crystal & functional & remark & energy of the proposed path's top above the separately adsorbed reactants [eV] \\
\hline
step MoBr* + H* ⟶ HBr* + Mo* on the Mo(111) slab & optB88-vdW//rev-vdW-DF2 & the same calculation in rev-vdW-DF2 missed its lab check; probably too high; no saddle, and the path may rise further; the top lies below the separated reactants or products & 2.31 \\